DFT results

| Compound | System | Theory | r(N-Y) at the TS, bond formed [Å] | r(H-O) at the TS, bond formed [Å] | Interatomic H-N distance in the activated complex (bond cleaved by the reaction) [Å] | Lower bound on the imaginary frequency of the transition state [1/cm] |
|---|---|---|---|---|---|---|
| Y<sub>2</sub>O<sub>3</sub> (bixbyite), (111) surface, no adsorbates | ligand transfer O* + Hacnac → O-H* + acnac* (acnac = 4-iminopent-2-en-2-olate), which hands acnac to a top Y atom (originally bonded to 5 O), 1.94 nm^2 surface supercell | r2SCAN+rVV10 | 4.30 | 1.37 | 1.16 | 446 |